Simulation summary

| compound | space group | case | method | calculated bandgap [eV] |
|---|---|---|---|---|
| Ca4OS3 | Pmn21 | +1.2% shear strain between [100] and [010] | HSE06 | 3.90 |
| AlGaN2 | Pmmn | +3% shear strain between [010] and [001] | OFR2 | 2.20 |
| LaZn3 | Pmmn | - | HSE06 | 0.00 |
| Fe2Pt2Al | C2/m | - | LDA | 0.00 |
| MgPb2Sn2Te5 | Imm2 | - | HSE12 | 0.66 |
| Ta4Au | I4/m | - | r2SCAN | 0.00 |
| Nb2Te | P4/nmm | - | HISS | 0.00 |
| S5SeSnZr2 | P3m1 | at 1 GPa | HSE06+D3(BJ) | 1.01 |